Within revPBE, Li2BiNbO6 (space group Amm2) (+3% uniaxial strain along [010]) is found to have a directionally averaged hole effective mass (harmonic mean) of 3.054 m_e.